First-principles data

With MACE-MPA-0 (machine-learned potential), we obtain for the Oᵢ⁰ defect in B27-TiB (32-atom cell, Ti-rich) a formation energy E_f of -2.29 eV.

Calculations on the V_Ta⁰ defect (4-fold site) in Ta₈C₅ (tantalum carbide) (R3̄m, no. 166) (26-atom cell, Ta-rich) with r²SCAN yield a formation energy E_f of 4.12 eV.

Calculations on the Liᵢ⁰ defect in Ge₂SiN₄ (Cc, no. 9) (28-atom cell, from the pure elements) with MACE-MPA-0 (machine-learned potential) yield a formation energy E_f of 1.07 eV.

Calculations on the In_Ag⁰ defect in φ-AgIn₂ (I4/mcm, no. 140) (24-atom cell, Ag-rich) with r²SCAN (remark: doubtful: it includes the strain energy of another functional's geometry) yield a formation energy E_f of 0.19 eV.

With PET-OMAD-S (machine-learned potential), we obtain for the Liᵢ⁰ defect in MgPbSeTe (R3m, no. 160) (28-atom cell, from the pure elements) a formation energy E_f of -0.55 eV.

Calculations on a neutral Tl vacancy in Ti6AlTlN2 (Fm-3m) (40-atom cell, from the pure elements) with optB86b-vdW (remark: doubtful: it includes the strain energy of another functional's geometry) yield a formation energy E_f of 2.18 eV.

Calculations on a neutral As-on-Zn antisite in RbZn4As3 (P4/mmm) (32-atom cell, from the pure elements) with SevenNet-l3i5 (machine-learned potential) yield a formation energy E_f of 1.05 eV.

Calculations on the V_Ag⁰ defect in CuAgBr₂ (copper silver bromide) (P4̄m2, no. 115) (32-atom cell, from the pure elements) with PBE+D3(BJ) (remark: doubtful: it includes the strain energy of another functional's geometry) yield a formation energy E_f of -0.53 eV.

With GGA-PBEsol, we obtain for the V_Ti⁰ defect (next to 6 Al, 4 Ga and 2 Ti) in intermetallic TiGaAl (I4₁md, no. 109) (24-atom cell, from the pure elements) a formation energy E_f of 1.94 eV.

With r²SCAN, we obtain for the Sb_Ga⁰ defect in InGaAsSb (R3m, no. 160) (52-atom cell, from the pure elements) (remark: doubtful: it includes the strain energy of another functional's geometry) a formation energy E_f of 1.50 eV.

With DFT-LDA, we obtain for a neutral O vacancy (site 5 of 6) in Hf3ZrO8 (Amm2) (24-atom cell, from the pure elements) (remark: doubtful: it includes the strain energy of another functional's geometry) a formation energy E_f of 6.95 eV.

With optB86b-vdW, we obtain for the V_Al⁰ defect (site 5 of 6) in Al₆PAs₂Sb₃ (Pm, no. 6) (48-atom cell, from the pure elements) (remark: doubtful: it includes the strain energy of another functional's geometry) a formation energy E_f of 1.61 eV.

Calculations on the Al_Ga⁰ defect in GaAlNAs (P3m1, no. 156) (36-atom cell, from the pure elements) with GGA-PBEsol yield a formation energy E_f of -1.13 eV.

With WC, we obtain for a neutral Sn-on-Ti antisite in Ba2TiSnO6 (Amm2) (40-atom cell, from the pure elements) (remark: doubtful: it includes the strain energy of another functional's geometry) a formation energy E_f of 5.36 eV.

With DFT-LDA, we obtain for the V_La⁰ defect in hexagonal La₂O₂S (P3̄m1, no. 164) (30-atom cell, from the pure elements) (remark: doubtful: it includes the strain energy of another functional's geometry) a formation energy E_f of 12.68 eV.

Calculations on a neutral O interstitial in SnPtS4 (Imma) (24-atom cell, from the pure elements) with SCAN (remark: doubtful: it includes the strain energy of another functional's geometry) yield a formation energy E_f of -0.93 eV.

Calculations on the Hᵢ⁰ defect in auricupride (Cu₃Au) (32-atom cell, Cu-rich) with GGA-PBE yield a formation energy E_f of 0.37 eV.

With DFT-LDA, we obtain for a neutral Al vacancy in LiAl (I41/amd) (under -0.75% of biaxial strain in the (001) plane, 32-atom cell, Al-rich) a formation energy E_f of 0.90 eV.

With GGA-PBEsol, we obtain for the V_O⁰ defect in TiSiN₂O (Cc, no. 9) (40-atom cell, from the pure elements) a formation energy E_f of 5.61 eV.

Calculations on the V_P⁰ defect in NbP (niobium phosphide) (I4₁md, no. 109) (36-atom cell, P-rich) with GGA-PBE (remark: doubtful) yield a formation energy E_f of 4.01 eV.

With GGA-PBEsol, we obtain for the V_Pd⁰ defect in K₂PdC₂ (potassium palladium carbide) (P3̄m1, no. 164) (30-atom cell, from the pure elements) a formation energy E_f of 1.62 eV.

Calculations on the V_F⁰ defect (3-fold site) in Y₃SiF₅ (P6̄2m, no. 189) (27-atom cell, from the pure elements) with DFT-LDA (remark: doubtful: it includes the strain energy of another functional's geometry) yield a formation energy E_f of 6.52 eV.

Calculations on a neutral O vacancy (next to 1 Al and 2 Nb) in AlNbO4 (Pbcn) (48-atom cell, from the pure elements) with r2SCAN+D3(BJ)-ATM (remark: doubtful: it includes the strain energy of another functional's geometry) yield a formation energy E_f of 6.57 eV.

Calculations on the Te_Ga⁰ defect (next to 1 Ga and 3 Te) in a sheet of ordered GaTe₀.₅Se₀.₅ (36-atom cell, from the pure elements) with GGA-PBEsol (remark: doubtful) yield a formation energy E_f of 2.17 eV.